| compound | symmetry | theory | volume [Å³/atom] |
|---|---|---|---|
| Zn$_{3}$MgSe$_{2}$Te$_{2}$ | Cmm2 | HSE06 | 27 |
| Cd$_{2}$HgS$_{3}$ (cadmium mercury sulfide) | Imm2 | r2SCAN | 26 |